Calculated properties

When Cs<sub>2</sub>CuAuI<sub>6</sub> (I4/mmm) is calculated with vdW-DF2, the mean electron mass is 0.72 electron masses.